[SCAN+rVV10] Hf4S7Se, atomically thin sheet: conduction band minimum below the vacuum level = 5.15 eV
[rVV10] TeAsI (P21/m), sheet, 4 layers: conduction band minimum below the vacuum level = 4.64 eV
[WC] CdSnO2 (P21/m), (110) surface, 8.3 Å film: conduction band minimum below the vacuum level = 3.67 eV
[mBEEF] MgB2C2 (Pnnm), (001) surface, 8.3 Å film: conduction band minimum below the vacuum level = 3.51 eV
[r2SCAN+D3(BJ)] tetragonal Sr2OPo (P4/nmm), (001) facet, 9.5 Å thick layer: conduction band minimum below the vacuum level = 1.92 eV
[r2SCAN+rVV10] monoclinic TlBeCl3 (C2/m), (110) facet, 6.8 Å thick layer: conduction band minimum below the vacuum level = 2.02 eV
[r2SCAN meta-GGA] KLiZnTe2 (C2/m), (100) surface, 6.0 Å film: conduction band minimum below the vacuum level = 2.00 eV
[DFT (PBEsol)] tetragonal InBa2O3F (P4/nmm), (100) facet, 4.2 Å thick layer: conduction band minimum below the vacuum level = 2.66 eV